Computed values

compound & space group & system & method & result \\
\hline
NiCu2In & P4/mmm & neutral Ni-on-Cu antisite, 32-atom cell & r2SCAN & mean outward relaxation of the nearest neighbours around the defect -0.014 angstrom; displacement d_max of the most displaced host atom 0.039 angstrom \\
ZrTi4Ir & C2/m & (100) surface, 12.1 Å film & PET-OMat-S (machine-learned potential) & specific surface energy 2.1 J/m2 \\
MgLi2GeTe4 & I-4 & antimony-for-tellurium substitution, sublattice concentration 1/16 & r2SCAN+D3(BJ)-ATM & cell spin magnetic moment 1 μB; highest spin magnetic moment among all atomic sites 0.334 μB \\
antiperovskite InNi3N & - & aluminum-for-indium substitution, sublattice concentration 1/8 & HSE06 & energy of substitution -0.6 eV \\
Li2KSb & Pmmn & - & WC & calculated band-gap energy 0.9 eV \\
TlMnAsI6 & P312 & neutral Mn interstitial, 27-atom cell & PBEsol+DMFT & highest long-lived on-site d-electron moment in the paramagnetic (PM) phase 4.866 μB; largest instantaneous d-shell magnetic moment 4.880 μB \\
Sr2SbBr(11-20) slab & R-3m & 9.5 Å slab & PET-MAD-S 1.6 (machine-learned potential) & specific surface energy 0.6 J/m2 \\
NbRhAu & I4mm & (110) surface, 11.9 Å film & PBEsol & work function Φ 4.9 eV \\